compound  symmetry  case  functional  remark  result
D022 titanium trialuminide  I4/mmm  molybdenum-on-aluminum substitution (Mo_Al) (site 2 of 2), substituted fraction x = 1/27  optPBE-vdW  -  density of states N(E) averaged over approximately EF ± 0.4 eV 0.510 states/eV per atom
titanium aluminide  P3m1  -  MS-B86bl  -  density of states N(E) averaged over approximately EF ± 0.4 eV 0.847 states/eV per atom
Mg2RuPt9  P4/mmm  neutral Pt vacancy (site 3 of 4), 24-atom cell  r2SCAN  -  density of states N(E) averaged over approximately EF ± 0.4 eV 0.906 states/eV per atom
Ag6Al5  Cm  neutral silver vacancy (V_Ag) (site 1 of 6), 33-atom host supercell  r2SCAN  -  density of states N(E) averaged over approximately EF ± 0.4 eV 0.302 states/eV per atom
La2RuNi3  R-3m  zirconium-on-lanthanum substitution (Zr_La), substituted fraction x = 1/8  r²SCAN+SOC  -  density of states N(E) averaged over approximately EF ± 0.4 eV 0.770 states/eV per atom
Ti4Sn2CP  P-3m1  silicon-on-carbon substitution (Si_C), substituted fraction x = 1/4  PBEsol  -  density of states N(E) averaged over approximately EF ± 0.4 eV 0.633 states/eV per atom
Fe5Pt3  Cmmm  neutral iron vacancy (V_Fe) (site 3 of 3), 32-atom host supercell  PBEsol  -  density of states N(E) averaged over approximately EF ± 0.4 eV 1.011 states/eV per atom; spin polarisation near the Fermi level -33.42 %; total magnetization of the cell 56.25 Bohr magnetons; maximum site-projected spin moment 2.846 Bohr magnetons
Zr5Pb3P  P6_3/mcm  selenium-on-phosphorus substitution (Se_P), substituted fraction x = 1/4  HSE06  -  density of states N(E) averaged over approximately EF ± 0.4 eV 0.400 states/eV per atom
Mn2CoPtNi8  P2/m  -  PBEsol  -  density of states N(E) averaged over approximately EF ± 0.4 eV 1.387 states/eV per atom; spin polarisation near the Fermi level -10.03 %; VRH shear modulus G 100.0 GPa; VRH-averaged elastic modulus E 258.6 GPa; maximum site-projected spin moment 2.968 Bohr magnetons; isotropic Poisson ratio (VRH) 0.293
CaPdIn5  P4/mmm  magnesium-on-indium substitution (Mg_In) (11-fold site), substituted fraction x = 1/20  r²SCAN+SOC  doubtful  density of states N(E) averaged over approximately EF ± 0.4 eV 0.310 states/eV per atom
Ba5Pd2Bi  Fmmm  neutral palladium interstitial (Pd_i), 32-atom host supercell  vdW-DF3-opt2  -  density of states N(E) averaged over approximately EF ± 0.4 eV 0.786 states/eV per atom
Sc2IrO6  P4_2/mnm  neutral fluorine interstitial (F_i), 36-atom host supercell  r²SCAN+rVV10  -  density of states N(E) averaged over approximately EF ± 0.4 eV 0.557 states/eV per atom
Ba4In2O  I4_1/amd  -  PBEsol  -  density of states N(E) averaged over approximately EF ± 0.4 eV 0.387 states/eV per atom
YRu2Zn2C  P4/mmm  neutral Zn interstitial, 24-atom cell  PBEsol  -  density of states N(E) averaged over approximately EF ± 0.4 eV 0.403 states/eV per atom
In5GaTe4Se2  P3m1  -  rev-vdW-DF2  -  density of states N(E) averaged over approximately EF ± 0.4 eV 0.434 states/eV per atom
Sc3NiIn2  P4/mmm  -  PBEsol  -  density of states N(E) averaged over approximately EF ± 0.4 eV 0.726 states/eV per atom; spin polarisation near the Fermi level 4.50 %
NbAu2  P6/mmm  Fe substituting for Au, 1 in 18  PBEsol  -  density of states N(E) averaged over approximately EF ± 0.4 eV 0.455 states/eV per atom; spin polarisation near the Fermi level -29.15 %; maximum site-projected spin moment 1.953 Bohr magnetons
Ca2MnIr4P3  P-4m2  -  HSE06  not the ground state  density of states N(E) averaged over approximately EF ± 0.4 eV 0.331 states/eV per atom; spin polarisation near the Fermi level 7.21 %; maximum site-projected spin moment 4.103 Bohr magnetons
Ti5NbCo6  C2/m  copper-on-cobalt substitution (Cu_Co) (next to 5 Co, 2 Nb and 6 Ti), substituted fraction x = 1/12  HSE06  -  density of states N(E) averaged over approximately EF ± 0.4 eV 0.434 states/eV per atom
TiPo  P6_3/mmc  (11-20) surface plane, slab thickness = 3.7 Å  LDA  -  density of states N(E) averaged over approximately EF ± 0.4 eV 2.073 states/eV per atom
CaAg2Ga2  I4/mmm  tin-on-gallium substitution (Sn_Ga), substituted fraction x = 1/18  v2-sregTM  -  density of states N(E) averaged over approximately EF ± 0.4 eV 0.485 states/eV per atom
La6IrTe2  P31m  neutral lanthanum interstitial (La_i), 27-atom host supercell  r²SCAN+D3(BJ)  -  density of states N(E) averaged over approximately EF ± 0.4 eV 0.900 states/eV per atom
Sn4SbP2  R-3m  Al substituting for Sn (6-fold site), 1 in 16  rev-vdW-DF2  -  density of states N(E) averaged over approximately EF ± 0.4 eV 0.374 states/eV per atom
Co6BPb2  Fm-3m  -  PBEsol  -  density of states N(E) averaged over approximately EF ± 0.4 eV 1.313 states/eV per atom; spin polarisation near the Fermi level -36.84 %; VRH shear modulus G 80.25 GPa; VRH-averaged elastic modulus E 211.5 GPa; elastic constant C11 280.2 GPa; elastic constant C12 150.3 GPa